DFT results

orthorhombic Mn4O11Sr4 in #38 | DFT-PBEsol | magnetic moment 0.00 μ_B/atom
cubic MgNi4Y in #216 | DFT-PBE | magnetic moment 0.00 μ_B/atom
hexagonal Ag2MoO6Se in #173 | r2SCAN+U | magnetic moment 0.00 μ_B/atom
monoclinic NiS2Zr in #12 | r2SCAN+rVV10 | magnetic moment 0.00 μ_B/atom